First-principles data

When a defect pair of a missing O atom and Mg at the Hf position in monoclinic HfO₂ in P2₁/c (charge -2, on the O site with 4 Hf at 2.14 to 2.25 Å, atom: Mg with 6 O at 2.02 to 2.44 Å, part of the defect) is calculated with r2SCAN ΔSCF (remark: such values missed their lab check, which had only other elements; the frozen core may make Mg's shifts 10 to 20% too large), the Mg 2p XPS chemical shift vs. Mg on the Hf site (q = -2) is -0.21 eV, the initial-state Mg 2p binding-energy shift with respect to the Mg_Hf defect with charge -2 is 0.00 eV and the Mg 2p XPS shift due to final-state effects (referenced to magnesium substituting for hafnium in the -2 charge state) is -0.21 eV.
We ran rev-vdW-DF2 on COOH/W(110) (remark: this method missed its lab check) and found that its formation energy E_f with respect to gaseous H₂O, CH₄ and H₂ is 0.47 eV.
When monoclinic (P21/c) HfO₂ where Nb occupies 3.12% of the cation sites and N occupies 1.56% of the anion sites (fully relaxed, single Hf₃₁NbO₆₃N SQS) is calculated with LDA (remark: not checked against measurements), the minimum pseudocubic lattice parameter is 5.047 angstrom, the middle pseudocubic lattice parameter is 5.135 angstrom and the largest pseudocubic lattice parameter is 5.220 angstrom.
When Ru at the Al position in corundum (Al₂O₃) (μ_tot(q = -3) = 2 μB, μ_tot(q = -4) = 1 μB, q = -3 in a metastable atomic configuration) is calculated with HSE06 (remark: one charge is never the lowest (negative U); an unsure charge correction; one vibration describes it poorly; such values missed their lab check), the Huang–Rhys S of the final charge state -3 after a vertical transition at the geometry of charge state -4 is 68, the effective phonon energy at charge -3, -3/-4 configuration coordinate is 40 meV, the effective phonon energy at charge -4, -3/-4 configuration coordinate is 47 meV and the emission FWHM at 0 K for hole capture in charge state -4 is 0.56 eV.